Simulation summary

AgCl<sub>5</sub>V in No. 15 was studied in HSE06, where its formation energy equals -1.13 eV/atom.

AgAl<sub>2</sub>Au<sub>7</sub> in No. 139 was studied in HSE06, where its calculated band gap equals 0.00 eV.

Gd<sub>3</sub>InO<sub>6</sub> in No. 206 was studied in r2SCAN, where its formation energy equals -3.21 eV/atom.

sodium iron carbonate phosphate (Na<sub>3</sub>Fe(CO<sub>3</sub>)(PO<sub>4</sub>)) in No. 11 was studied in r²SCAN+U, where its bulk modulus equals 72 GPa.

Within r2SCAN, Al<sub>6</sub>B<sub>4</sub>Cu<sub>2</sub>O<sub>17</sub> in No. 8 is found to have a bulk modulus of 134 GPa.

CsS<sub>4</sub> in No. 57 was studied in r²SCAN+rVV10, where its formation energy equals -0.54 eV/atom.

Within r2SCAN, CrSb<sub>5</sub>Ti<sub>10</sub> in No. 97 is found to have a bulk modulus of 117 GPa.

Within HSE06, NaO<sub>6</sub>RuSr<sub>3</sub> in No. 167 is found to have a calculated least direct gap of 2.93 eV.

the HfZn(221) surface in No. 221 was studied in r2SCAN, where its surface energy equals 2.08 J/m2.

Within HSE06, calcium indium oxide (CaIn<sub>2</sub>O<sub>4</sub>) in No. 227 is found to have a calculated least direct gap of 3.61 eV. Experiment gives CaIn2O4 (Pnma) a band gap of 3.2 eV (powder, approximate, RuO2-loaded photocatalyst).

Within r²SCAN+rVV10, zincblende magnesium selenide is found to have a density of 3.29 g/cm³, an energy above competing phases of 24 meV/atom and a cohesive energy of 3.71 eV/atom. In experiments on MgSe (phase not stated), the density is 4.21 g/cm³ and the cohesive energy is 662 kJ/mol (heats of formation).

Within r²SCAN+rVV10, Mg<sub>2</sub>Te<sub>3</sub>Zn in No. 9 is found to have a bulk modulus of 42 GPa.

chalcopyrite MgP<sub>2</sub>Sn was studied in r2SCAN, where its bulk modulus equals 63 GPa.

Within r²SCAN+U, 9R-barium manganese trioxide is found to have a net magnetic moment of 0.00 μB/atom.

fluorcaphite (Ca<sub>4</sub>FO<sub>12</sub>P<sub>3</sub>Sr) was studied in HSE06, where its calculated least direct gap equals 7.51 eV.

the TiV<sub>5</sub>(31-1) surface in No. 12 was studied in r2SCAN, where its work function equals 3.67 eV.

GeHfMn in No. 189 was studied in r2SCAN, where its volume equals 16.6 Å³/atom.

V2Cu3Sb4 in P63/mmc was studied in r2SCAN, where its formation energy equals -0.09 eV/atom.

Within r2SCAN, S<sub>2</sub>Sc<sub>2</sub>Te in No. 71 is found to have a volume of 25.2 Å³/atom.

Within HSE06, BaN<sub>2</sub>Th in No. 166 is found to have a calculated least direct gap of 0.97 eV.

CaMo<sub>2</sub>O<sub>4</sub> in No. 227 was studied in G0W0@HSE06, where its least direct gap within one spin by G0W0 from HSE06 equals 3.48 eV, its splitting of the conduction edge between the spins by G0W0 from HSE06 equals 0.00 eV, its band gap by G0W0 from HSE06 equals 3.39 eV and its splitting of the valence edge between the spins by G0W0 from HSE06 equals 0.00 eV.

the AsRh<sub>4</sub>Zn<sub>3</sub>(100) surface in No. 123 was studied in RPBE (remark: on the Rh2ZnAs side of (100), next to Rh), where its barrier to splitting adsorbed H2 in RPBE equals 0.08 eV, its transition-state energy for splitting H2 in RPBE equals -0.16 eV and its energy of H2's fragments side by side in RPBE equals -0.32 eV.

1T-vanadium(IV) selenide in No. 164 was studied in r²SCAN+rVV10, where its formation energy equals -0.85 eV/atom.

V3W3Si2 in Pmm2 was studied in r²SCAN+rVV10, where its density equals 11.49 g/cm³, its energy above competing phases equals 32 meV/atom, its cohesive energy equals 6.58 eV/atom and its states at Fermi level equals 0.36 per eV per atom.

Ag<sub>4</sub>CaGa<sub>2</sub> in No. 139 was studied in r2SCAN, where its volume equals 18.7 Å³/atom.

K<sub>2</sub>Mn<sub>3</sub>O<sub>7</sub> in No. 2 was studied in r2SCAN, where its volume equals 12.9 Å³/atom.

Within r2SCAN, AuFe<sub>4</sub>Nb in No. 216 is found to have a largest atomic moment of 2.61 μB, a magnetisation of 1.24 T and a size of the spin polarisation at Fermi level of 52 %.

Within r2SCAN, the SiTaTi(011) surface in No. 70 is found to have a work function of 3.74 eV.

Co2NbGa in Fm-3m was studied in PBEsol+DMFT at 600 K with a fixed double counting, paramagnetic, where its paramagnet's gap by DMFT equals 0.0 eV, its mass enhancement by DMFT equals 2.06, its electronic heat capacity coefficient γ by DMFT, per formula unit equals 28.7 mJ/(mol K²), its largest instantaneous local moment along one axis by DMFT equals 1.69 μB and its paramagnet's largest lasting local moment along one axis by DMFT equals 0.58 μB.

Within spin-polarised G0W0@HSE06 (with PBEsol+U's spin-orbit coupling added), Li2FeF5 in C2/c is found to have a splitting of the conduction edge between the spins by G0W0 from HSE06 with spin-orbit coupling of 0.00 eV, a band gap by G0W0 from HSE06 with spin-orbit coupling of 8.03 eV and a margin from the conduction edge up to the lowest empty d level by G0W0 from HSE06 with spin-orbit coupling of 0.00 eV.

ferroelectric LiTaO3 in R3c was studied in an optimally tuned hybrid (PBE-based), where its tuned share of exact exchange at short range equals 25.6 % and its spread of the Wannier function that it's tuned on equals 1.07 Å².

CdHg<sub>2</sub>SeTe<sub>2</sub> in No. 44 was studied in r2SCAN, where its net magnetic moment equals 0.00 μB/atom.